Calculated properties

crystal & space group & system & functional & result \\
\hline
La2CdO2Se2 & P42/nmc & - & r²SCAN & lanthanum electric field gradient (V$_{zz}$) 9.70 ×10²¹ V/m²; asymmetry parameter of the electric field gradient at La 0.03; magnitude of C$_Q$(La) 48.3 MHz; maximum lanthanum nuclear quadrupole resonance (NQR) frequency 10.4 MHz; cadmium electric field gradient (V$_{zz}$) -3.39 ×10²¹ V/m²; asymmetry parameter of the electric field gradient at Cd 0.00 \\
SrY4S6 & Cmcm & - & r²SCAN & average Bader volume of Sr 18.7 Å3; average Bader volume of Y 15.0 Å3; average Bader volume of S 29.8 Å3 \\
Sn$_2$Mg & No. 166 & Mössbauer hyperfine parameters of 119Sn & r²SCAN & Sn Mössbauer isomer shift with respect to CaSnO$_3$ or SnO$_2$ 2.32 mm/s; quadrupole splitting ΔE$_Q$ of Sn 0.20 mm/s; tin electric field gradient (V$_{zz}$) -2.42 ×10²¹ V/m²; asymmetry parameter of the electric field gradient at Sn 0.00 \\
C$_{13}$H$_{21}$NO$_2$ & No. 2 & - & r2SCAN+rVV10 & m*$_{DOS}$ (electrons) 5.2 m₀; N$_C$ (300 K) 3e+20 per cm³; gap to the next-higher conduction band 0.01 eV; effective mass of holes 9.9 m₀; hole density-of-states effective mass 7.7 m₀; effective density of states in the valence band at 300 K 5.4e+20 per cm³ \\
BiRh$_3$Mg$_3$ & No. 166 & - & HSE & calculated VBM–CBM gap 0.0 eV \\
Tl$_4$TeSe & No. 11 & - & r2SCAN+rVV10 shifted to the HSE06 gap & static index of refraction (electronic only) 3.99; optical dielectric constant 15.9; n(589 nm) 4.77; long-wavelength birefringence 0.431; birefringence (λ = 589 nm) 0.766; direct-transition absorption onset at α = 1 × 10⁴ cm⁻¹ 1.16 eV \\
KDy(SO$_4$)$_2$·H$_2$O & No. 14 & - & r²SCAN & V/N 12 Å3/atom \\
MgPd2Cu & I4/mmm & - & r²SCAN & L* 82; colour parameter a* 1; color parameter b* 6; chroma C* 6 \\
Zn$_4$Co & No. 87 & - & r²SCAN & fractional change in magnetic moment per fractional change in volume 1.23; bulk modulus 119 GPa \\
In$_2$PdNa$_2$O$_6$ & No. 12 & - & r²SCAN & effective mass of electrons in the [101] direction 2.3 m₀; m$_e$* along b 3.5 m₀; m$_e$* at 2° from [10−1] 11 m₀ \\
GaPt$_5$Sc$_2$ & No. 55 & - & r²SCAN & occupation n_3d per Sc atom 1.8; band center ε_3d − E$_F$ of occupied Sc states -4.06 eV; occupation n_5d per Pt atom 9.0; band center ε_5d − E$_F$ of occupied Pt states -4.20 eV; occupation n_4s per Ga atom 1.2; band center ε_4s − E$_F$ of occupied Ga states -8.11 eV \\
La$_3$As$_5$O$_{12}$ & No. 217 & - & r²SCAN & V/N 16 Å3/atom \\